formula & symmetry & case & method & calculated E$_{g}$^dir [eV] \\
\hline
ordered Cd$_{0.5}$Hg$_{0.25}$Zn$_{0.25}$S & R3m, #160 & +1% uniaxial strain along [1-100] & r2SCAN & 0.958 \\